At the HSE level, the (100) surface of WTi2VO8 in Cmmm (9.8 Å film) (remark: not the ground state; doubtful: it includes the strain energy of another functional's geometry) shows a surface energy of 0.74 J/m2. According to PET-OMat-S (machine-learned potential), the (010) surface of Ag3MnF7 in Cm (3.5 Å film) has a surface energy of 0.34 J/m2. According to r²SCAN+D3(BJ), the (110) surface of ZrTi2Nb2N5 in I4mm (6.5 Å film) has a surface energy of 1.90 J/m2. According to WC, the (10-10) surface plane of TiNb2Zn6 in #191 (12.6 Å film) (remark: doubtful: it includes the strain energy of another functional's geometry) has a surface energy of 2.16 J/m2. According to MACE-MPA-0 (machine-learned potential), the (010) surface plane of Mg3ZnO4 in #8 (8.2 Å film) has a surface energy of 1.25 J/m2. At the SOGGA level, the (110) surface plane of RbKCdO2 in #107 (8.5 Å film) (remark: doubtful: it includes the strain energy of another functional's geometry) shows a surface energy of 0.18 J/m2. At the HSE level, the (11-20) surface of Y2SiSe in R-3m (12.1 Å film) (remark: doubtful: it includes the strain energy of another functional's geometry) shows a surface energy of 1.30 J/m2. According to r²SCAN+SOC, the (010) surface plane of LiTlZnSe2 in #12 (6.2 Å film) (remark: doubtful: it includes the strain energy of another functional's geometry) has a surface energy of 0.37 J/m2. According to WC, the (100) surface plane of Co2PdSi2 in #127 (13.2 Å film) (remark: doubtful: it includes the strain energy of another functional's geometry) has a surface energy of 2.44 J/m2. At the WC level, the (110) surface plane of YCuP in #109 (6.9 Å film) (remark: doubtful: it includes the strain energy of another functional's geometry) shows a surface energy of 1.48 J/m2. At the HSE level, the (100) surface plane of CaPdPtGe2 in #129 (6.5 Å film) (remark: doubtful: it includes the strain energy of another functional's geometry) shows a surface energy of 1.02 J/m2. At the vdW-DF level, the (10-11) surface plane of Ir4Ni in #166 (9.3 Å film) (remark: doubtful: it includes the strain energy of another functional's geometry) shows a surface energy of 2.75 J/m2. At the HSEsol level, the (100) surface plane of BaAgGa3 in #107 (9.0 Å film) (remark: doubtful: it includes the strain energy of another functional's geometry) shows a surface energy of 0.82 J/m2. At the r²SCAN level, the (100) surface plane of Nb2Cu in #129 (8.1 Å film) shows a surface energy of 2.37 J/m2. According to r²SCAN, the (100) surface plane of ZrBi in #129 (11.9 Å film) has a surface energy of 1.23 J/m2. According to rMS-RPBEl, the (010) surface of InAuAs2 in C2/m (7.4 Å film) (remark: doubtful: it includes the strain energy of another functional's geometry) has a surface energy of 0.56 J/m2. According to HSE, the (11-20) surface plane of Y3C in #166 (8.9 Å film) (remark: doubtful: it includes the strain energy of another functional's geometry) has a surface energy of 1.20 J/m2. According to HSE, the (11-20) surface of FrScSe2 in P63/mmc (8.0 Å film) has a surface energy of 0.27 J/m2. According to HSE, the (001) surface plane of Mg2CuAs2O8 in #2 (12.4 Å film) has a surface energy of 0.43 J/m2. At the HISS level, the (100) surface of TlSe-type InGaSe2 in I4/mcm (8.1 Å film) (remark: doubtful: it includes the strain energy of another functional's geometry) shows a surface energy of 0.09 J/m2. At the GGA-PBEsol level, the (11-20) surface of VMo2C2 in R-3m (5.9 Å film) shows a surface energy of 3.32 J/m2. At the r²SCAN+rVV10 level, the (100) surface plane of V4Ru4Ni5 in #87 (13.8 Å film) shows a surface energy of 3.35 J/m2. According to GGA-PBEsol, the (0001) surface plane of D024 ZrPd3 in #194 (11.5 Å film) has a surface energy of 1.91 J/m2. At the GGA-PBEsol level, the (101) surface plane of Nb5Te4 in #87 (6.8 Å film) shows a surface energy of 1.23 J/m2.